DFT results

At the PBEsol on r2SCAN geometries level, Sb migration by the vacancy mechanism in Ru2Al3 (I4/mmm) (on Al's site, paired with a vacancy of Al, rich limits set by the pure elements or spontaneous vacancies, ignoring other compounds) (remark: the same calculation in r2SCAN missed its lab check; an upper bound; diffusion in real samples may be far faster) shows an activation energy of diffusion with equilibrium vacancies, Ru-rich of 2.98 eV and an activation energy of diffusion with equilibrium vacancies, Al-rich of 4.10 eV.
According to r2SCAN with semicore states, an O atom (bonded to 3 In and 1 Ga at 2.02 to 2.64 Å) in a-In-Ga-O (cation ratio In:Ga = 3:1) (pristine, quenched model 5) (remark: such values missed their lab check; a learned potential made the glass) has a ¹⁷O quadrupole coupling C_Q (eQV_zz/h) of 2.63 MHz.
At the DFT-HSE06 level, a Fe-for-Hf substitution in hafnon (hafnium silicate) (charge -2, spin 2, about D2d symmetry, nucleus: Si with 4 O at 1.60 to 1.64 Å, 2.99 Å from the atom with the most spin, mean of 2 alike) (remark: the isotropic part lacks core polarization) shows an A_iso(²⁹Si) of 0.31 MHz and a ²⁹Si anisotropic hyperfine parameter b (with A∥ = a + 2b) of -0.56 MHz.
According to r2SCAN with semicore states, an O atom (bonded to 2 Ga and 1 Zn at 1.81 to 1.95 Å) (the higher in coupling of 2 such) in a-Ga-Zn-O (cation ratio Ga:Zn = 1:1) (pristine, quenched model 7) (remark: such values missed their lab check; a learned potential made the glass) has a ¹⁷O quadrupole coupling C_Q (eQV_zz/h) of 5.22 MHz.
According to DFT-HSE06, a Zr-for-Al substitution in Al4Sb3As (P-43m, cubic) (alloy with ordered site occupancies) (remark: this method missed its lab check on levels) has a zero-phonon transition energy for hole capture by the q = 0 defect of 0.85 eV, a Franck–Condon shift for hole capture at charge 0 of 0.10 eV, a PL peak position for radiative hole capture by the 0 charge state of 0.75 eV and a 300 K emission peak width (FWHM) for capture of a VBM hole by the 0 charge state of 0.17 eV.
According to DFT-r2SCAN, hafnium oxide (Pca21, orthorhombic) (polar orthorhombic structure with a > c > b, pulled along [001], all other stress components relaxed to zero) has a transverse strain ε⊥ orthogonal to [100] and the load under an applied tensile strain of 1% of -0.3 %, a transverse strain ε⊥ orthogonal to [100] and the load under an applied tensile strain of 2.5% of -0.7 %, a transverse strain ε⊥ orthogonal to [100] and the load under an applied tensile strain of 5% of -1.4 %, a transverse strain ε⊥ orthogonal to [100] and the load under an applied tensile strain of 7.5% of -2.3 %, a transverse strain ε⊥ orthogonal to [100] and the load under an applied tensile strain of 8.8% of -2.8 % and a transverse strain ε⊥ orthogonal to [100] and the load under an applied tensile strain of 9.1% of -3.0 %.
At the r2SCAN+rVV10//rev-vdW-DF2 level, the reaction Ru(C6H6)(chd)* + O* → Ru(cyclo[CH2CHCHCHCHCH])(C6H6)* + OH* on Ru(10-15) precovered with 5.9 O per nm² (1.69 nm² cell, chd: 1,3-cyclohexadiene) (remark: the same calculation in rev-vdW-DF2 missed its lab check on clean surfaces' barriers; the barrier may be far too high, as the path may not begin at the reactant's lowest pose; the layer rearranges into a higher form than its reference, and a lower one may exist; the search may have missed a lower arrangement of the layer; the clean surface's cell may differ in width; it binds differently on the clean surface) shows a transition-state energy relative to that on the clean surface, both referenced to the gas phase of 1.38 eV.
At the rev-vdW-DF2 level, atomic H adsorbed on Si-terminated NiSi2(111) precovered with 10.4 Si per nm² (lateral cell area: 1.15 nm²) shows a shortest interfacial H–Si bond, adsorbate H to surface Si of 1.50 Å.
At the PBEsol on rescaled r2SCAN geometries level, one additional He atom incorporated in an amorphous Ta2N matrix (no ZPVE, mean of per-cell values) (remark: not checked against measurements; a cell of the glass isn't fully settled; a most stable site has a host atom moved to another place, and a lower one may have been missed; a learned potential made the glass) shows a solution energy at the most stable site per atom, from He gas of 1.32 eV.
At the LDA on r2SCAN+rVV10 geometries level, a polar Pca2_1 Hf0.5Zr0.5O2(001) slab between the (110) faces of two tungsten electrodes shorted together (8 cation layers thick, ordered cation sublattice, bcc W matched to the film's in-plane cell, single-domain model with abrupt interfaces, polarization taken relative to cubic fluorite, Nb-substituted first electrode plane at the top interface) (remark: not checked against measurements) shows an interface-averaged electron Schottky barrier in the up-polarized state minus that in the down-polarized state of -0.23 eV and an energy asymmetry between the polar states, E(Pup) − E(P_down) of 0.58 J m⁻².
According to PBEsol on HSE06 geometries, the Al–Y complex (Al_Hf–Y_Zr) in HZO (Pc, monoclinic) (polar orthorhombic phase, Hf and Zr in alternate (001) planes, charge -1, spin 1/2, about C1 symmetry, nucleus: Al with 6 O at 1.91 to 2.02 Å, part of the defect, 1.93 Å from the atom with the most spin) (remark: this charge is never the stable one; the isotropic part lacks core polarization) has a ²⁷Al isotropic hyperfine coupling constant of -23.2 MHz and a ²⁷Al dipolar hyperfine coupling b (A∥ = a_iso + 2b) of 0.75 MHz.
At the DFT-r2SCAN level, dissolved Be in V2N (P-31m) (rich limits set by the pure elements or spontaneous vacancies, ignoring other compounds) (remark: this method missed its lab check; this route is in doubt) shows an activation energy for V-vacancy-mediated diffusion at equilibrium under V-rich conditions, referenced to the most stable site of 5.38 eV and an equilibrium activation energy for diffusion by the V vacancy mechanism, relative to its most stable site (N-rich limit) of 3.26 eV.